{"formula": "strontium silver silicide (SrAgSi)", "sg": "P63/mmc", "case": "Sr-site Ba, 1 in 8", "xc": "r2SCAN+SOC", "density of states within about 0.4 eV of the Fermi level [states/eV per atom]": 0.671}